1. NbW₅Mo₂ (C2/m, #12), neutral Hᵢ, 24 atoms per supercell: HSE12s electronic DOS in a window of about ±0.4 eV centered on the Fermi energy 0.352 states/eV per atom
2. TaC (P-62m, #189): DFT-PBEsol electronic DOS in a window of about ±0.4 eV centered on the Fermi energy 0.560 states/eV per atom
3. Ca₅Bi₃ (P6₃/mcm, #193), neutral V_Ca (3-fold site), 32 atoms per supercell: DFT (r2SCAN) electronic DOS in a window of about ±0.4 eV centered on the Fermi energy 0.190 states/eV per atom
4. SrMg₂Ag₉ (C2/m, #12), In_Ag (site 1 of 3), sublattice concentration 1/27: DFT-PBEsol electronic DOS in a window of about ±0.4 eV centered on the Fermi energy 0.357 states/eV per atom